DFT results

MoO2Br2 adsorbed on the Si-terminated (10-11) surface of hexagonal MoSi2; rev-vdW-DF2; shortest Mo–Si bond length between adsorbate and surface: 2.54 angstrom; nearest-neighbor distance from adsorbate Mo to surface Mo: 2.86 angstrom; shortest Br–Si bond length between adsorbate and surface: 2.32 angstrom; shortest O–Si bond length between adsorbate and surface: 1.69 angstrom; shortest O–Mo bond length between adsorbate and surface: 2.15 angstrom; longest intra-adsorbate Mo-Br bond length: 2.88 angstrom